Calculated properties

SCAN+rVV10 predicts that antimony-site tellurium in InSb (P3m1) (1 out of 18) has a calculated energy gap between occupied and unoccupied states of 0.000 eV.

HSE06 hybrid DFT gives a neutral Si vacancy (site 1 of 2) in TiSi3C4 (Amm2) (64-atom cell) a calculated energy gap between occupied and unoccupied states of 0.791 eV, a total spin magnetic moment of the cell of 0.000 Bohr magnetons and a maximum atom-resolved spin moment of 0.317 Bohr magnetons.

HSE06 hybrid DFT predicts that a neutral Se vacancy (site 2 of 3) in Cd4Hg3Se3Te4 (Cm) (42-atom cell) has a calculated energy gap between occupied and unoccupied states of 0.136 eV.

r2SCAN meta-GGA predicts that nickel-site gallium in NiTl₂OsO₆ (Fm3̄m) (1 out of 4) (remark: not the ground state; doubtful: the moment doesn't fit the electron count, so bands are partly filled on this k-mesh) has a calculated energy gap between occupied and unoccupied states of 0.000 eV.

HSE12s gives vanadium-site chromium in scheelite ScVO₄ (1 out of 4) a calculated energy gap between occupied and unoccupied states of 3.046 eV, a total spin magnetic moment of the cell of 1 Bohr magnetons and a maximum atom-resolved spin moment of 0.944 Bohr magnetons.

DSH predicts that KAuCl₄ (P2₁/c) has a calculated energy gap between occupied and unoccupied states of 4.238 eV.

HSE06 hybrid DFT predicts that antimony-site bismuth in Al₅NAs₃Sb (P1) (1 out of 4) has a calculated energy gap between occupied and unoccupied states of 0.160 eV and a calculated widest gap in the density of states around EF of 0.313 eV.

DD-RSH-CAM gives fluorine-site oxygen in Cs₄HF₃ (Pm3̄m) (1 out of 12) a calculated energy gap between occupied and unoccupied states of 4.641 eV, a total spin magnetic moment of the cell of 1 Bohr magnetons and a maximum atom-resolved spin moment of 0.974 Bohr magnetons.

AM05 gives aluminum-site germanium (site 4 of 4) in Ga₄Al₄AsSb₇ (Cm) (1 out of 12) a calculated energy gap between occupied and unoccupied states of 0.000 eV.

HSE06 hybrid DFT gives tungsten-site tantalum (next to 6 Te) in W₂STe₃ (P3̄m1) (1 out of 12) a calculated energy gap between occupied and unoccupied states of 0.000 eV.

rVV10 gives tellurium-site antimony (site 1 of 3) in W₃MoS₅Te₃ (P3m1) (1 out of 9) a calculated energy gap between occupied and unoccupied states of 0.000 eV.

SCAN+rVV10 gives the neutral hafnium vacancy (site 1 of 4) in Hf₄ZrSSe₉ (P3m1) (calculated in a cell of 45 atoms) (remark: doubtful: the moment doesn't fit the electron count, so bands are partly filled on this k-mesh) a calculated energy gap between occupied and unoccupied states of 0.000 eV.

r2SCAN+D3(BJ) gives the neutral selenium vacancy (site 1 of 8) in Hf₂ZrTiSe₈ (P3m1) (calculated in a cell of 36 atoms) a calculated energy gap between occupied and unoccupied states of 0.000 eV.

HSE06+D3(BJ) predicts that Bi₄CN₃₅ (P1) has a calculated energy gap between occupied and unoccupied states of 1.667 eV and a maximum atom-resolved spin moment of 0.249 Bohr magnetons.

DFT (PBEsol) predicts that antimony-site lead in a sheet of CoSb₂O₃Br₂ (dopant: Pb, 25%) (remark: not the ground state) has a calculated energy gap between occupied and unoccupied states of 0.000 eV.

HSE06 hybrid DFT predicts that stannite-type Cu₂CdSnSe₄ has a calculated energy gap between occupied and unoccupied states of 0.695 eV.

DFT (PBEsol) gives Ga₉NAs₈ (P31m) a calculated energy gap between occupied and unoccupied states of 0.000 eV.

HSEsol gives Pb substituting for In (site 4 of 6) in In6AlSb7 (Cm) (1 in 18) a calculated energy gap between occupied and unoccupied states of 0.000 eV.

r2SCAN meta-GGA predicts that silicon-site antimony in ZrSiS (P4/nmm) (1 out of 8) has a calculated energy gap between occupied and unoccupied states of 0.000 eV.

r2SCAN meta-GGA gives indium-site tin (site 4 of 4) in In₆NP₅ (Pmm2) (1 out of 12) a calculated energy gap between occupied and unoccupied states of 0.000 eV.

DSH gives Ge substituting for Sb in Mg2InSbN4 (Pmn21) (1 in 4) a calculated energy gap between occupied and unoccupied states of 1.427 eV, a total spin magnetic moment of the cell of 1 Bohr magnetons and a maximum atom-resolved spin moment of 0.530 Bohr magnetons.

r2SCAN meta-GGA gives antimony-site germanium (site 2 of 2) in In₄Ga₄As₅Sb₃ (Amm2) (1 out of 6) a calculated energy gap between occupied and unoccupied states of 0.000 eV.

HSE06 hybrid DFT predicts that a neutral native tungsten interstitial in W₃MoSe₂Te₆ (P3m1) (calculated in a cell of 36 atoms) (remark: doubtful: the cells may differ in a second way, such as a distortion that only some of them made, so their differences needn't come from the stated change) has a calculated energy gap between occupied and unoccupied states of 0.000 eV.

DD-RSH-CAM gives Au substituting for Sn in ilmenite CdSnO3 (R-3) (1 in 8) a calculated energy gap between occupied and unoccupied states of 3.067 eV, a total spin magnetic moment of the cell of 1 Bohr magnetons and a maximum atom-resolved spin moment of 0.376 Bohr magnetons.